Computed values

Formula	Symmetry	System	Theory	Zero-phonon line (ZPL) for electron capture at q = -1 [eV]	Relaxation energy for electron capture in charge state -1 [eV]	Average phonon energy for electron capture in charge state -1 [meV]	S (Huang–Rhys, lower bound) for e⁻ capture at q = -1	Classical activation energy for non-radiative electron capture by a centre of charge -1 [eV]	PL peak position for radiative electron capture by the -1 charge state [eV]
CaAlSiO4F	C2/c, No. 15	Ca vacancy	r²SCAN with HSE06 band edges	4.63	1.45	77	18.8	1.76	3.19